Calculated properties

cubic Cs2KRuH6 (cesium potassium ruthenium hydride) (Fm-3m) by DFT-HSE06 (remark: doubtful: the run may have ended in a false, metastable or unconverged electronic or spin state) -> electronic DOS in a window of about ±0.2 eV centered on the Fermi energy 0.745 states/eV per atom, near-EF spin polarization -100 %
tetragonal TaWIr6 intermetallic (P4/mmm) by WC -> electronic DOS in a window of about ±0.2 eV centered on the Fermi energy 0.426 states/eV per atom
orthorhombic Cu5Al3 intermetallic (Cmmm), on the lattice of Ag5Al3 by DFT-r2SCAN -> electronic DOS in a window of about ±0.2 eV centered on the Fermi energy 0.261 states/eV per atom
rhombohedral Ga3Al2AsSb4 (R3m), -1.6% uniaxial strain along [0001] by DFT-PBEsol -> electronic DOS in a window of about ±0.2 eV centered on the Fermi energy 0.048 states/eV per atom, energy difference ΔE with respect to the unstrained lattice 2.144 meV atom⁻¹, uniaxial stress (+ tensile, − compressive) -1.541 GPa
NbNi5 (F-43m), at 6 GPa by DFT-r2SCAN -> electronic DOS in a window of about ±0.2 eV centered on the Fermi energy 0.690 states/eV per atom
rhombohedral Zr2B (zirconium boride) (R3m) by DFT-HSE06 -> electronic DOS in a window of about ±0.2 eV centered on the Fermi energy 0.430 states/eV per atom
Ta2C (R-3m), on the lattice of Zr2C by DFT-PBEsol -> electronic DOS in a window of about ±0.2 eV centered on the Fermi energy 0.602 states/eV per atom, mean Fermi speed 2.738 10⁵ m/s, Drude plasma energy ħω_p averaged over directions 2.442 eV, ab-plane unscreened plasma frequency 2.312 eV, direction-averaged resistivity scaling figure of merit (ρ0λ) 24.59 10⁻¹⁶ Ω m², ρ0λ within the basal plane 29.91 10⁻¹⁶ Ω m²
trigonal Cu3Ir4Sn2 intermetallic (P-3m1) by DFT-HSE06 -> electronic DOS in a window of about ±0.2 eV centered on the Fermi energy 0.414 states/eV per atom